DFT results

Zn2CdMgS4 (#156), (0001) plane strained biaxially by +2% by PBEsol => E_strain 5.983 meV per atom, direction-averaged in-plane stress σ_ip (positive for tension) 2.198 GPa
NbRuSr2O6 (#123) by MACE-MPA-0 (machine-learned potential) => average volume per atom 13 Å³ per atom
TaNbTiN3 (Amm2) by PBEsol => theoretical band gap 0.0 eV
Ga6P5As (#115), under uniaxial strain of -0.5% in the [100] direction by HSE06@PBE => theoretical band gap 2.1 eV